Co2CuAl3 (P4/mmm), (101) facet, 8.1 Å film
functional: PBEsol
workfunction: 4.31 eV

MnAl4 (I4/m), (110) facet, 4.4 Å film
functional: PBEsol
workfunction: 4.07 eV

RuRhNi2 (I-4m2), (100) surface, 7.2 Å film
functional: HSE06
workfunction: 5.09 eV

Au2Ga2Sb (P6_3/mmc), (0001) facet, 19.2 Å film
functional: PBEsol
workfunction: 4.22 eV

Ni4Au2Si7, thin (001)-oriented layer, about 8 Å thick
functional: HSE06
workfunction: 5.12 eV

MgCu4P2 (P42/mnm), (001) surface, 5.6 Å film
functional: HSE06
remark: doubtful
workfunction: 5.33 eV

CrMo3C2N2 (P3m1), (11-20) facet, 4.2 Å film
functional: r2SCAN
workfunction: 4.17 eV

Mg3Y3RhPd2 (P-62m), (10-10) facet, 6.3 Å film
functional: HSE06
workfunction: 3.17 eV